First-principles data

| Crystal | Symmetry | Case | Functional | Result | observed |
|---|---|---|---|---|---|
| AsNbSi | #129 | - | r²SCAN | density ρ 6.69 g/cc; decomposition energy (negative if stable) -76 meV/atom; cohesive energy (E_coh) 5.29 eV/atom; total DOS at the Fermi energy 0.18 per eV per atom | - |
| In2LiRu | #225 | - | r²SCAN | density ρ 8.30 g/cc; decomposition energy (negative if stable) 54 meV/atom; cohesive energy (E_coh) 3.38 eV/atom; total DOS at the Fermi energy 0.49 per eV per atom | - |
| PtSSi | #14 | - | r²SCAN | density ρ 8.40 g/cc; decomposition energy (negative if stable) 17 meV/atom; cohesive energy (E_coh) 5.25 eV/atom | - |
| InSb2Te | #166 | - | r²SCAN | density ρ 5.70 g/cc; decomposition energy (negative if stable) 21 meV/atom; cohesive energy (E_coh) 2.66 eV/atom; total DOS at the Fermi energy 0.06 per eV per atom | - |
| kesterite Ag2GeSe4Zn | - | - | r2SCAN+rVV10 | density ρ 5.69 g/cc; decomposition energy (negative if stable) 6 meV/atom; cohesive energy (E_coh) 3.24 eV/atom | - |
| I4Na2Sn | #69 | - | r²SCAN | density ρ 4.15 g/cc; decomposition energy (negative if stable) 7 meV/atom; cohesive energy (E_coh) 2.56 eV/atom | - |
| RbGeF3 | R3m | - | r²SCAN | density ρ 3.61 g/cc; decomposition energy (negative if stable) 129 meV/atom; cohesive energy (E_coh) 4.03 eV/atom | - |
| HgAl2S4 | Fd-3m | - | r²SCAN | density ρ 4.63 g/cc; decomposition energy (negative if stable) 19 meV/atom; cohesive energy (E_coh) 3.75 eV/atom | density = 4.68 g/cm³ (spinel, metastable high-pressure phase, X-ray density) |
| O4Pt2Ra | #2 | - | r²SCAN | density ρ 10.67 g/cc; decomposition energy (negative if stable) -26 meV/atom; cohesive energy (E_coh) 4.82 eV/atom; total DOS at the Fermi energy 0.36 per eV per atom | - |
| CuIrO2 | #166 | - | r²SCAN | density ρ 9.78 g/cc; decomposition energy (negative if stable) 174 meV/atom; cohesive energy (E_coh) 4.74 eV/atom | - |
| Ge3OsRu | #116 | - | r2SCAN+rVV10 | density ρ 11.10 g/cc; decomposition energy (negative if stable) 8 meV/atom; cohesive energy (E_coh) 5.70 eV/atom | - |
| In3Pd4Y | #229 | - | r²SCAN | density ρ 9.68 g/cc; decomposition energy (negative if stable) 72 meV/atom; cohesive energy (E_coh) 4.13 eV/atom; total DOS at the Fermi energy 0.43 per eV per atom | - |
| AlIn2Li5Mg2 | #166 | - | GGA-PBEsol | density ρ 3.17 g/cc; total DOS at the Fermi energy 0.26 per eV per atom | - |
| CdScZr | #107 | - | r²SCAN | density ρ 6.12 g/cc; decomposition energy (negative if stable) 26 meV/atom; cohesive energy (E_coh) 3.79 eV/atom; total DOS at the Fermi energy 0.62 per eV per atom | - |
| Co3P5Si | #31 | NSP calculation | r²SCAN | density ρ 5.14 g/cc; cohesive energy (E_coh) 4.40 eV/atom; total DOS at the Fermi energy 0.237 per eV per atom | - |
| AgS3ScZn | #160 | - | GGA-PBEsol | density ρ 4.24 g/cc | - |
| O4ReTl | #121 | - | r²SCAN | density ρ 6.16 g/cc; cohesive energy (E_coh) 5.12 eV/atom | O4ReTl (phase not stated): density = 6.89 g/cm³ |
| Y3CH2Cl2 | #156 | - | GGA-PBE | density ρ 3.79 g/cc; decomposition energy (negative if stable) 50 meV/atom; cohesive energy (E_coh) 4.68 eV/atom; total DOS at the Fermi energy 0.33 per eV per atom | - |
| LuScH2Cl2 | R3m | - | r2SCAN+rVV10 | density ρ 5.04 g/cc; decomposition energy (negative if stable) 5 meV/atom; cohesive energy (E_coh) 4.29 eV/atom; total DOS at the Fermi energy 0.17 per eV per atom | - |
| AuLiTe | #186 | - | r2SCAN+rVV10 | density ρ 8.36 g/cc; decomposition energy (negative if stable) 81 meV/atom; cohesive energy (E_coh) 3.18 eV/atom; total DOS at the Fermi energy 0.01 per eV per atom | - |
| Cl6Li3Tl | #163 | - | r2SCAN+rVV10 | density ρ 3.45 g/cc; decomposition energy (negative if stable) 20 meV/atom; cohesive energy (E_coh) 3.14 eV/atom | - |
| Br8ThTi | #8 | - | r2SCAN+rVV10 | density ρ 4.56 g/cc; cohesive energy (E_coh) 3.88 eV/atom | - |
| GeTe4Th | #99 | - | r2SCAN+D4 | density ρ 7.38 g/cc; decomposition energy (negative if stable) 106 meV/atom; total DOS at the Fermi energy 0.18 per eV per atom | - |
| Cs2Cu2S4Sn | #5 | - | r²SCAN | density ρ 3.84 g/cc; decomposition energy (negative if stable) 30 meV/atom; cohesive energy (E_coh) 3.52 eV/atom | - |